* HgZn4Se4Te [No. 44]: DFT-r2SCAN hole conductivity effective mass (directional harmonic mean) 0.230 m_0
* CsAlTe2 [C2]: DFT (LDA) (remark: doubtful) hole conductivity effective mass (directional harmonic mean) 1.033 m_0
* SrGa2S4 (strontium thiogallate) [No. 97]: optB88-vdW hole conductivity effective mass (directional harmonic mean) 0.878 m_0, ω_max(Γ) of the simulation cell 384.3 cm⁻¹
* Y2Se3 [C2/c]: GAM (remark: doubtful) hole conductivity effective mass (directional harmonic mean) 0.484 m_0